Task: estimate the PBE0-D3(BJ)//ωB97X-D3(BJ) result for dissociative ionization of gaseous PbF by electron impact to give Pb + F⁺ + 2 e⁻ (remark: not checked against measurements; an atom's spin-orbit lowering may be too small).
Answer: E$_{th}$ (thermochemical, 0 K) 21.46 eV

Task: estimate the one-shot HSE06 on r²SCAN+rVV10 orbitals and geometries result for a t-HfO$_2$ (101) slab in vacuum (P42/nmc, 6 cation layers) (indexed using lattice constants 3.6 × 3.6 × 5.2 Å, uncoated, 1 V_O and 2 Hf-site Sc per lateral cell of 45 Å², dopants confined to the second cation plane from the top) (remark: not checked against measurements; the doped film is only metastable).
Answer: solution energy (taking up bixbyite Sc2O3 and giving off monoclinic HfO2) -0.219 eV per Sc

Q: What does r²SCAN+rVV10//rev-vdW-DF2 give for the elementary step Co(CH$_3$)Cl* + H* → CoCl* + CH$_4$* on Al/Co-terminated CoAl(110) (remark: the same calculation in rev-vdW-DF2 missed its lab check; the energy of spin polarization is rev-vdW-DF2's; the saddle is only one stage's, and another may be higher; DFT didn't follow the whole path; the slab's lower magnetic state isn't used)?
A: The activation energy relative to the separately adsorbed reactants is 0.75 eV.

Task: estimate the transition-state theory on ωB97M-V//r²SCAN+rVV10 result for the reaction P(SiH3)3(g) + Cl* → P(SiH3)2* + SiH3Cl(g) (exchange with a surface group; the two bonds swap partners) at a surface Ge atom on Ge(001)-(2×1)-Cl surface (cell cross-section 2.56 nm² parallel to the surface) (remark: not checked against measurements).
Answer: log10 of the rate in s⁻¹ per unoccupied site for gas-phase reactant at 1 Torr crossing the barrier at 300 °C -3.1, log10 of the rate in s⁻¹ per unoccupied site for gas-phase reactant at 1 Torr crossing the barrier at 400 °C -2.8, log10 of the rate in s⁻¹ per unoccupied site for gas-phase reactant at 1 Torr crossing the barrier at 500 °C -2.6, log10 k$_{ads}$→TS (k in s⁻¹) at 300 °C 5.4, log10 k$_{ads}$→TS (k in s⁻¹) at 400 °C 6.2 and log10 k$_{ads}$→TS (k in s⁻¹) at 500 °C 6.8

Task: estimate the r²SCAN+rVV10 result for the reaction Si-O + H2 → Si-H + H-O of one molecule with one Si-O bond in amorphous SiO2 with one OH group to six Si (modelled as Si36O75H6) (at one 1.63 Å bond picked for a low product, with the attacked Si bonded to 4 O, and the leaving O to 2 Si at an angle of 125° to the bond, at the transition state) (remark: the glass is a bond-switching model).
Answer: Bader atomic charge Q of the attacked silicon centre 3.21 e, Bader effective charge of the departing O atom -1.55 e, net Bader charge on the reacting molecule's attacking H -0.61 e and net Bader charge on the transferring H 0.56 e

Q: What does r²SCAN give for an O atom (neighbours Ga at 1.81 Å (which has 4 O), Ga at 1.86 Å (3 O), In at 2.14 Å (6 O); 3.06 Å from the defect) at an O vacancy (charge 0; the missing O was bonded to 1 Ga and 2 Zn; nearest metals Ga at 1.4 Å, Zn at 1.8 Å, Ga at 2.9 Å, Zn at 3.1 Å and Ga at 3.8 Å) in amorphous InGaZnO4 of low density (5.53 g/cm³) (remark: not checked against measurements; a learned potential made the glass; with the core hole its sign may differ)?
A: The initial-state ΔBE(O 1s) vs. the O mean in the defect-free film is -0.56 eV and the initial-state O 1s core-level binding energy shift relative to the same atom in the defect-free structure is -0.42 eV.

Task: estimate the ωB97M-V with measured sublimation enthalpies and rev-vdW-DF2's formation energy of the solid result for the reaction 2 Ru(Me-amd)2(CO)2(g) + 4 SiHCl3(g) → Ru2Si3(s) + SiCl4(g) + 4 CH3NCCH2(g) + 4 HCN(g) + 4 CO(g) + 4 H2(g) + 8 HCl(g) (Me-amd: N,N'-dimethylacetamidinate) (remark: this method missed its lab check).
Answer: enthalpy change of the reaction at 298 K 16.74 eV

Task: estimate the LDA result for Ca and Ti co-doped wurtzite AlN (12.5% and 12.5% of cation sites, respectively) (relaxed lattice parameters and positions (zero stress), one Al$_{36}$Ca$_6$Ti$_6$N$_{48}$ SQS, no configurational averaging) (remark: the same calculation in r2SCAN+rVV10 missed its lab check).
Answer: electronic dielectric constant in the basal plane 5.35 and ε∞ (E ∥ c) 5.67

Q: What does HSE06 on r²SCAN geometries give for an O atom (bonded to 3 Zn; 3.93 Å from the defect) at interstitial H (charge -1; as H on metal; nearest metals Zn at 1.7 Å, Zn at 1.7 Å, In at 2.7 Å, In at 3.0 Å and Zn at 3.0 Å) in amorphous oxide of In and Zn in the atomic ratio 1:5 (remark: such values missed their lab check; a learned potential made the glass; usually not the lowest form at this charge)?
A: The ¹⁷O quadrupolar coupling constant C_Q is 3.15 MHz.

Q: What does scalar-relativistic PBE0 give for a pair of neutral P and S atoms in vacuum (lowest electronic state found, relative to the separated-atom limit) (remark: not checked against measurements)?
A: The pair interaction energy at an interatomic distance of 0.4 Å is 1158.8 eV, the pair interaction energy at an interatomic distance of 0.45 Å is 840.7 eV, the pair interaction energy at an interatomic distance of 0.5 Å is 621.1 eV, the pair interaction energy at an interatomic distance of 0.6 Å is 360.8 eV, the pair interaction energy at an interatomic distance of 0.7 Å is 225.7 eV and the pair interaction energy at an interatomic distance of 0.8 Å is 149.0 eV.

Q: What does rev-vdW-DF2 give for surface-bound Pt(CH$_3$C(O)CHC(CH$_2$)O) on platinum (111)?
A: The nearest-neighbour distance from adsorbate Pt to surface Pt is 2.53 angstrom, the nearest surface Pt distance from adsorbate C is 2.11 angstrom, the r$_{max}$(C–C), adsorbate-internal bonds is 1.50 angstrom, the length of the longest Pt-O bond within the adsorbed species is 2.16 angstrom and the length of the longest C-O bond within the adsorbed species is 1.27 angstrom.

Task: estimate the harmonic transition-state theory on r²SCAN+rVV10//rev-vdW-DF2 result for the surface reaction C5H5* → cyclo[CCHCHCHCH]* + H* on CoSi$_2$(111) (Si termination) (remark: the same calculation in rev-vdW-DF2 missed its lab check on barriers).
Answer: log10 of the rate constant of the forward reaction in s⁻¹ at 200 °C 4.9, log10 of the rate constant of the forward reaction in s⁻¹ at 300 °C 6.4, log10 of the rate constant of the forward reaction in s⁻¹ at 400 °C 7.6 and log10(k$_{rev}$/s⁻¹) at 300 °C, per site at unit coverages 4.0

Q: What does transition-state theory on rev-vdW-DF2//r²SCAN+rVV10 give for the reaction triazole → C2H2N3* + H* (by N-H scission; triazole = 1,2,4-triazole) on bare W(110) (1.13 nm² cell, gas at 10 Pa) (remark: this method missed its lab check on sticking probabilities; with estimated vibrations)?
A: The base-10 logarithm of the unimolecular rate constant from the adsorbed state in s⁻¹ at 250 °C is 3.8.

Q: What does HSE06 give for monoclinic ZrO$_2$ (P21/c) missing 3.12% of its O atoms, with the resulting vacancies uncompensated (Zr$_{32}$O$_{62}$ periodic cell, no epitaxial constraint, relaxed lattice) (remark: not checked against measurements)?
A: The calculated band gap (counting any defect levels) is 1.59 eV.

Q: What does r²SCAN + Boltzmann transport with a constant relaxation time give for tetragonal SnP (crystal structure from r2SCAN) (remark: this method missed its lab check on Hall coefficients for a constant mean free path; so anisotropic that a polycrystal's value can lie far from the mean)?
A: The ordinary Hall coefficient for B ∥ a and ω$_{cτ}$ ≪ 1 at 295 K (R$_H$ < 0 for electrons) is -3.31 ×10⁻¹⁰ m³/C, the weak-field ordinary Hall constant at 295 K for a c-axis field (positive if hole-like) is -2.23 ×10⁻¹⁰ m³/C and the orientation-averaged normal Hall coefficient at 295 K (low field, negative for n-type conduction) is -2.95 ×10⁻¹⁰ m³/C.

Q: What does r²SCAN+rVV10 with spin–orbit coupling give for free-standing monolayer WS2 (2H) under 2% biaxial compression (remark: such values missed their lab check)?
A: The absolute valence band edge energy on the vacuum scale is -5.65 eV.

Task: estimate the r²SCAN-D4//PBE0-D3(BJ) result for the gas-phase reaction CH3CH2CH2CH2CH3 → CH3CH2CH2 + C2H5.
Answer: ΔH$_{rxn}$ at 298 K 328.0 kJ/mol

Q: What does transition-state theory with Eckart tunneling on r²SCAN-D4//ωB97X-D3(BJ) give for the gas-phase reaction Si(OCH3)3(CH2CH2CH3) + cyclo[OSiH2OSiH2OSiH2OSiH2] → Si(OCH3)2(CH2CH2CH3)(OSiH2OSiH2OSiH2OSiH2OCH3) (second reactant: a molecular model of a siloxane ring of four Si; surface modeled: silica) (remark: not checked against measurements)?
A: The log10 of the high-pressure-limit rate constant (cm³ molecule⁻¹ s⁻¹) at 100 °C is -29.8, the log10 of the high-pressure-limit rate constant (cm³ molecule⁻¹ s⁻¹) at 200 °C is -27.2, the log10 of the high-pressure-limit rate constant (cm³ molecule⁻¹ s⁻¹) at 300 °C is -25.5 and the log10 of the high-pressure-limit rate constant (cm³ molecule⁻¹ s⁻¹) at 400 °C is -24.2.

Q: What does r²SCAN+rVV10//rev-vdW-DF2 give for a (100) slab of MoSi$_2$ (I4/mmm) (axes: 3.2 × 3.2 × 7.9 Å) (remark: not checked against measurements)?
A: The surface energy γ is 3.10 J m⁻².

Task: estimate the RPBE + transition-state theory with r²SCAN vibrations result for La on Si's site paired with one Si vacancy in LaSi$_2$ (I4$_1$/amd) (remark: the same calculation in r2SCAN missed its lab check on diffusion in compounds).
Answer: log₁₀ of the defect's own diffusivity parallel to c (cm²/s, not multiplied by defect concentration) at 300 °C -21.8

Task: estimate the r²SCAN result for a Zn atom (bonded to 4 O; 3.27 Å from the defect) at interstitial H (charge -1; as H on metal; nearest metals Zn at 1.6 Å, Zn at 1.9 Å, Ga at 2.2 Å, Ga at 3.0 Å and Ga at 3.1 Å) in amorphous oxide of Ga and Zn in the atomic ratio 1:1 (remark: not checked against measurements; a learned potential made the glass; usually not the lowest form at this charge; without the cell's charged background, about 0.2 eV higher per unit of positive charge; with the core hole its sign may differ).
Answer: initial-state ΔBE(Zn 1s) vs. the Zn mean in the defect-free film -0.33 eV and initial-state Zn 1s core-level binding energy shift relative to the same atom in the defect-free structure -0.04 eV

Task: estimate the harmonic transition-state theory on RPBE//rev-vdW-DF2 result for Al(CH$_3$)Cl(ads) → AlCl(ads) + CH$_3$(ads) on RuAl(100) with Al termination.
Answer: log10 of the rate constant of the forward reaction in s⁻¹ at 200 °C 4.7, log10 of the rate constant of the forward reaction in s⁻¹ at 300 °C 6.1, log10 of the rate constant of the forward reaction in s⁻¹ at 400 °C 7.1 and log10(k$_{rev}$/s⁻¹) at 300 °C, per site at unit coverages 8.3

Q: What does HSE06 + Boltzmann transport with a constant mean free path give for La3Al (Pm-3m) (r2SCAN structure) (remark: not checked against measurements; the lattice has imaginary phonons at 295 K in one or more functionals)?
A: The three-axis average of the transverse orbital MR at a field-mean free path product of 100 T nm is 1.7 %, the three-axis average of the transverse orbital MR at a field-mean free path product of 1000 T nm is 40 %, the orbital magnetoresistance with field parallel to current (average of three axes, B times mean free path = 100 T nm) is 1.3 % and the orbital magnetoresistance with field parallel to current (average of three axes, B times mean free path = 1000 T nm) is 27 %.

Q: What does r²SCAN on r²SCAN+rVV10 geometries give for a surface Hf atom (bonded to 6 O, and to I of the adsorbate; 1.6 Å below the adsorbate-free surface's top heavy atom) beside intact adsorbed EtI on OH-terminated m-HfO$_2$($\bar{1}$11) (terminal OH: 2.3 nm⁻², bridging OH: 2.3 nm⁻²) (0.76 nm⁻² coverage)?
A: The ground-state Bader charge of Hf is 2.63 e and the Bader charge of Hf with the core hole (hole charge included) is 2.73 e.